Simulation summary

At the harmonic transition-state theory on RPBE//rev-vdW-DF2 level, the bond-breaking step HCHO* → HCO* + hydrogen adatom on rhodium (111) with a preadsorbed CO density of 9.9 nm⁻² (supercell area of 1.01 nm²) (remark: the barrier may be too high, as the path starts above the reactants' lowest state) shows a log₁₀(k_−1/s⁻¹), reverse step, per site with θ = 1 for each reacting adsorbate, T = 300 °C of 5.7.
At the harmonic transition-state theory on rev-vdW-DF2 level, the ligand detachment step from Ru(C<sub>6</sub>H<sub>6</sub>)(chd)* to chd* + Ru(C<sub>6</sub>H<sub>6</sub>)* at the Ru(10-11) surface (chd: 1,3-cyclohexadiene) (remark: this method missed its lab check on barriers; an adsorbate's ring lies on the surface, and has nearly left its metal; the path may rise further; only an estimate, as no saddle converged) shows a log₁₀(k_−1/s⁻¹), reverse step, per site with θ = 1 for each reacting adsorbate, T = 300 °C of -24.0.
According to harmonic transition-state theory on r2SCAN+rVV10//rev-vdW-DF2, Ir(COD)(Cp)(ads) → Ir(cyclo[CCH<sub>2</sub>CH<sub>2</sub>CHCHCH<sub>2</sub>CH<sub>2</sub>CH])(Cp)(ads) + H(ads) on Ir(111) (cod: 1,5-cyclooctadiene) (remark: the same calculation in rev-vdW-DF2 missed its lab check on barriers; an adsorbate's ring lies on the surface, and has nearly left its metal) has a log₁₀(k_−1/s⁻¹), reverse step, per site with θ = 1 for each reacting adsorbate, T = 300 °C of -14.0.
At the harmonic transition-state theory on optB88-vdW//rev-vdW-DF2 level, the reaction Ni(tmeda)Cl* + Al(C2H5)3Cl* → Ni(tmeda)(C2H5)Cl* + Al(C2H5)2Cl* on Al-terminated NiAl(100) (tmeda: tetramethylethylenediamine) (remark: the same calculation in rev-vdW-DF2 missed its lab check on barriers; a bond is so stretched that an adsorbate may be little more than its pieces; a pose with a barely broken bond is lower; close to its periodic image, so may depend on the cell's size; a much lower path may exist; only an estimate, as no saddle converged; further bonds break past the saddle) shows a log₁₀(k_−1/s⁻¹), reverse step, per site with θ = 1 for each reacting adsorbate, T = 300 °C of 1.5.
At the harmonic transition-state theory on r2SCAN+rVV10//rev-vdW-DF2 level, the reaction MoCp2Cl2* + Al(CH3)2* → MoCp2Cl* + Al(CH3)2Cl* on Mo(110) (remark: the same calculation in rev-vdW-DF2 missed its lab check on barriers; an adsorbate's ring lies on the surface, and has nearly left its metal; only an estimate, as no saddle converged) shows a log₁₀(k_−1/s⁻¹), reverse step, per site with θ = 1 for each reacting adsorbate, T = 300 °C of -23.7.